DFT results

slab model of the monoclinic ZrO2 (001) surface (P21/c, free-standing, 6 cation layers), 2×1 lateral cell (54 Å²), no adsorbates, 2 substitutional Gd at Zr sites and 1 V_O, dopants in the subsurface cation layer
functional: PBEsol on r2SCAN+rVV10 geometries
remark: the same calculation in r2SCAN+rVV10 missed its lab check; includes a lasting rearrangement of the host; includes the doped film's leaving its phase with the dopants in the middle
ΔE_seg with respect to the film centre (negative favours segregation): -0.254 eV per Gd